formula & case & theory & remark & result \\
\hline
W(110) (clean surface) & reaction [S]* + Mo(NtBu)2(NMe2)2 → NMe2* + [S]Mo(NtBu)2(NMe2)* (Mo(NtBu)2(NMe2)2 = bis(tert-butylimido)bis(dimethylamido)molybdenum) at a full inhibitor layer of butanethiol (bound by BuSH → C4H9* + S* + ½ H2; 2.7 per nm²), 1.48 nm² of surface per supercell & r2SCAN+rVV10 & an unconfirmed saddle & reacting Mo-S distance at the transition state 2.60 Å; reacting Mo-N distance at the transition state 3.13 Å; reacting N-W distance at the transition state 2.18 Å; reacting S-W distance at the transition state 3.17 Å \\
Mo(110) (clean surface) & reaction [S]* + Mo(CO)6 → [S]Mo(CO)5* + CO at a full inhibitor layer of hexanethiol (bound by HexSH → C6H13* + S* + ½ H2; 2.6 per nm²), 1.54 nm² of surface per supercell & r2SCAN+rVV10 & an unconfirmed saddle & reacting Mo-S distance at the transition state 3.14 Å; reacting Mo-C distance at the transition state 2.88 Å \\
amorphous Al2O3 surface bearing 7.2 OH groups per nm² & reaction [C6H5S]* + MoCl5 → Cl* + [C6H5S]MoCl4 at a full inhibitor layer of benzenethiol (bound by PhSH + OH* → C6H5S* + H2O; 2.7 per nm²), less one molecule per cell,, 1.11 nm² of surface per supercell & r2SCAN+rVV10 & an unconfirmed saddle; one patch of a glass that a learned potential made; the slab has a lower form & reacting Mo-S distance at the transition state 2.39 Å; reacting Cl-Al distance at the transition state 2.73 Å; reacting Mo-Cl distance at the transition state 2.54 Å; reacting S-Al distance at the transition state 2.70 Å \\
NH2/NH-terminated amorphous Si3N4 (4.3 NH2/nm², 4.3 NH/nm²) & reaction [C6H5S]* + Mo(CO)6 → [C6H5S]Mo(CO)5* + CO at a full inhibitor layer of benzenethiol (bound by PhSH + NH2* → C6H5S* + NH3; 3.4 per nm²), 1.16 nm² of surface per supercell & r2SCAN+rVV10 & an unconfirmed saddle; one patch of a glass that a learned potential made; the slab has a lower form & reacting Mo-S distance at the transition state 4.00 Å; reacting Mo-C distance at the transition state 2.75 Å \\